{"formula": "α-aluminum oxide", "case": "pair made of Zn incorporated on the Al sublattice and Ge incorporated on the Al sublattice, charge +1, spin 1/2, about C1 symmetry, nucleus: O with 3 Al at 1.87 to 1.94 Å and 1 Zn at 2.08 Å, 2.58 Å from the atom with the most spin", "xc": "DD-PBE0 on HSE06 geometries", "isotropic ¹⁷O hyperfine constant A_iso [MHz]": -32.8, "¹⁷O dipolar hyperfine coupling T (A∥ = a_iso + 2T) [MHz]": -38.1, "¹⁷O CQ [MHz]": -4.18, "atomic spin population (Voronoi partitioning) [electrons]": 0.225}
{"formula": "interstitial O at the interface between SiO2 and Si0.75Ge0.25(001) strained to the Si lattice", "case": "in a-SiO2, 3.7 Å from interface 2, nearest neighbours 1 O + 1 Si (q = 0) and 2 Si (q = -2)", "xc": "TASK", "remark": "one site in one model; the defect moves or rebonds away from this site; its depth differs with its charge; the same calculation in HSE06 missed its lab check", "(-1/-2) charge transition level above the VBM of Si0.75Ge0.25 [eV]": 0.24}
{"formula": "orthorhombic titanium disilicide", "sg": "Cmcm", "case": "Fe incorporated on the Ti sublattice, chemical potentials bounded by the elemental phases or spontaneous vacancy formation, competing compounds not considered", "xc": "RPBE on r²SCAN geometries", "remark": "not checked against measurements", "dissolution energy of Fe from bulk Fe (Ti-rich) [eV]": 2.15, "dissolution energy of Fe from bulk Fe (Si-rich) [eV]": 0.78}
{"formula": "reaction Al(N(CH3)2)2(Cp)* → Al(N(CH3)2)2* + (Cp)* on Al/Cu-terminated η2-CuAl(001) (axes b < c < a)", "xc": "RPBE//rev-vdW-DF2", "remark": "an adsorbate's ring lies on the surface, and has nearly left its metal; the barrier may be too low, as DFT didn't follow the whole path", "transition-state energy relative to the adsorbed reactant [eV]": 0.47}
{"formula": "a-Zr2Al2O7", "case": "reaction Zr-O + HBr → Zr-Br + H-O of one molecule with one Zr-O bond, at a single 2.17 Å bond chosen to give a low transition state and a low product, with the attacked Zr bonded to 7 O and the departing O bonded to 1 Al and 2 Zr at 99° and 138° to the bond", "xc": "rev-vdW-DF2 on r²SCAN+rVV10 geometries", "remark": "the same calculation in r2SCAN+rVV10 missed its lab check on reaction energies; a learned potential made the glass; other bonds change too; the search is unsure in glasses with a metal; the molecule falls apart with no barrier; the attacked bond doesn't fully break", "reaction energy relative to the gas-phase molecule and the pristine glass (negative = exothermic) [eV]": 0.25}
{"formula": "amorphous In-Ga-O with In:Ga = 1:5", "case": "O atom (neighbours Ga at 1.88 Å (which has 5 O), Ga at 1.89 Å (5 O), Ga at 1.98 Å (4 O); 2.93 Å from the defect) at an O vacancy (charge 0; the missing O was bonded to 3 Ga; nearest metals Ga at 1.4 Å, Ga at 1.7 Å, Ga at 2.8 Å, Ga at 3.1 Å and Ga at 3.3 Å)", "xc": "LAK ΔSCF on r²SCAN geometries", "remark": "not checked against measurements; a learned potential made the glass; includes a lasting rearrangement of the glass", "EB(O 1s) − ⟨EB(O 1s, defect-free film)⟩ [eV]": -1.16}
{"formula": "monoclinic hafnia", "case": "Lu incorporated on the Hf sublattice, charge +1, spin 1, about C1 symmetry, nucleus: O with 2 Hf at 2.14 to 2.17 Å and 1 Lu at 2.35 Å, with the most spin", "xc": "HSE06", "remark": "a lower, rearranged state exists", "PAW-sphere p spin population of the atom [electrons]": 0.647}
{"formula": "amorphous oxide with a metal composition of In:Ga:Zn = 2:3:1", "case": "Zn atom (with a share of the trapped electrons; neighbours O at 2.00, 2.01 and 2.13 Å; nearest metal Ga at 2.45 Å; 1.63 Å from the defect) at an O vacancy (charge 0; the missing O was bonded to 2 In, 1 Ga and 1 Zn; nearest metals Zn at 1.6 Å, Ga at 1.7 Å, In at 2.4 Å, In at 2.6 Å and In at 3.5 Å)", "xc": "r²SCAN", "remark": "not checked against measurements; a learned potential made the glass; with the core hole its sign may differ", "initial-state Zn 1s core-level shift (CLS) from the mean Zn binding energy in the defect-free film [eV]": 1.02, "initial-state Zn 1s core-level shift (CLS) from the same atom's binding energy in the pristine structure [eV]": 0.81}
{"formula": "(111)-oriented Si with 100% of its top-layer atoms carrying one OH apiece", "case": "etch step (*Si)3Si(OH) + HCl(g) → (*Si)2SiCl(OH) + *SiH (HCl breaking the Si-Si back bond), periodic slab with a lateral area of 1.15 nm²", "xc": "HSE06-D3(BJ)//r²SCAN+rVV10 with a CCSD(T) cluster correction", "remark": "r2SCAN+rVV10 missed its lab check on barriers; a higher saddle may lie on the way; a lower path may exist; the saddle covers only a later part of the step; the saddle covers only part of the step", "back-reaction barrier [eV]": 1.43}
{"formula": "In atom inserted into amorphous Pd80Si20", "case": "relaxed from the largest voids, site-averaged", "xc": "r²SCAN", "remark": "a learned potential made the glass", "Bader charge of In at rest [e]": 0.81, "QTAIM atomic volume of In at the equilibrium position [Å^3]": 14.5, "magnetic moment of In at rest [μ_B]": 0, "d_min(In–X) at rest, X = any neighbouring atom [Å]": 2.59}
{"formula": "the reaction Mo(PhEt)2* → Mo(PhEt)* + PhEt* on Mo(110) precovered with 4.6 O per nm²", "case": "1.75 nm² cell, PhEt: ethylbenzene", "xc": "r²SCAN+rVV10//rev-vdW-DF2", "remark": "the same calculation in rev-vdW-DF2 missed its lab check on clean surfaces' barriers; the path may rise further; only an estimate, as no saddle converged", "transition-state energy relative to the adsorbed reactant [eV]": 0.88}
{"formula": "WC", "sg": "P-6m2", "case": "free-standing 0.43 nm diameter [0001] nanowire, 4 atoms per repeat, as W2C2", "xc": "PBEsol on rescaled r²SCAN geometries", "remark": "partly reconstructed from the ideal cut; a lower magnetic state may have been missed; another spin state competes", "DOS at EF [states/(eV atom)]": 0.697}
{"formula": "the aqueous cleavage of the Si-O bond of SiH(SiH3)2-OH (a cluster model of silicon) by F⁻", "case": "3 further explicit waters, etchant at 1 mol/L, associative path", "xc": "PBE0-D3(BJ)/SMD//B3LYP-D4", "remark": "this method missed its lab check; in ωB97M-V/SMD it lies below a neighboring minimum, so is no barrier from that side", "free energy of the second transition state (Si–O bond breaking and 2 hydrogen transfers) with respect to the isolated reactants at 25 °C [kJ/mol]": 81.8}
{"formula": "polar orthorhombic (Pca21) HfO2 with N on 3.12% of the anion sites and compensating vacancies on 1.56% of the O sites", "case": "(001) film, in-plane strain -2% (biaxial), Hf32O61N2 cell, uniform P → −P path via the tetragonal structure", "xc": "r²SCAN+rVV10", "remark": "this method missed its lab check; real films switch at far lower fields", "forward intrinsic coercive field (maximum-slope estimate from the switching path) [MV/cm]": 17.5, "intrinsic coercive field from max. dE/dP along the path, backward switching [MV/cm]": 14.2}
{"formula": "a-Na2Si2O5", "case": "one H2O molecule, at one cell's bottleneck, in a ring of 4 Na, 2 Si and 6 O atoms, centred 1.45 Å from the nearest atom of the undisturbed glass, closest contact H to O 1.53 Å", "xc": "r²SCAN on r²SCAN+rVV10 geometries", "remark": "not checked against measurements; a learned potential made the glass; bonds of the glass change; for the intact gas, which may also react with the glass; a lower path may be missing", "permeation activation energy EP (maximum along the most favorable pathway through the glass, measured from the free gas) [eV]": -0.15, "migration barrier from the lowest-energy site to the highest saddle point on the most favorable path through the glass [eV]": 1.00}
{"formula": "Sn_4 on θ-TaN(0001) terminated by 1 ML NH at the next N sites", "case": "unreacted on the surface", "xc": "RPBE", "remark": "the same calculation in r2SCAN+rVV10 missed its lab check; a lower flat form between the capping groups may have been missed; an idealized termination", "total energy difference, heaped or upright configuration minus flat-lying configuration [eV]": 0.32}